NaZn2(HPO4)(PO4) (P-1), electrons by HSE06 + spin-orbit coupling -> S (300 K, doping 1e+18 cm⁻³) -406 μV/K, S (300 K, doping 1e+19 cm⁻³) -215 μV/K, S (300 K, doping 1e+20 cm⁻³) -70 μV/K
Bi₃Ca₈Sb₃ (C2) by r2SCAN+rVV10 -> centroid of the Ca-projected phonon DOS 150 cm^-1, centroid of the Bi-projected phonon DOS 65 cm^-1, centroid of the Sb-projected phonon DOS 92 cm^-1
Be₂Rb₂Si₂O₇ (Pnn2), free holes by HSE06 + spin-orbit coupling -> S (900 K, doping 1e+18 cm⁻³) 825 μV/K, S (900 K, doping 1e+19 cm⁻³) 627 μV/K, S (900 K, doping 1e+20 cm⁻³) 429 μV/K, S (900 K, doping 1e+21 cm⁻³) 236 μV/K
SrBa₂Te₃ (P-3m1) by r2SCAN+rVV10 -> calculated smallest same-k valence-to-conduction gap with SOC 2.16 eV
HoNaSe₂ (R-3m), absolute temperature 600 K by r2SCAN+rVV10 -> ω at 50% κph accumulation (100 nm grains) 67 cm^-1, ω at 90% κph accumulation (100 nm grains) 140 cm^-1
GaScO₃ (C2/c) by r2SCAN -> hole polaron coupling constant α 3.9, electron Fröhlich coupling constant 1.7
NbOI₂ (C2) by r2SCAN+rVV10 -> one-dimensional r.m.s. amplitude of vibration of niobium atoms at 298 K 0.086 Å, one-dimensional r.m.s. amplitude of vibration of oxygen atoms at 298 K 0.105 Å, one-dimensional r.m.s. amplitude of vibration of iodine atoms at 298 K 0.106 Å
grumiplucite (HgBi₂S₄), absolute temperature 300 K by r2SCAN+rVV10 -> median mean free path of heat-carrying phonons 25 nm, median speed of heat-carrying phonons 1.4 km s⁻¹, median phonon lifetime (heat-carrying modes) 18 ps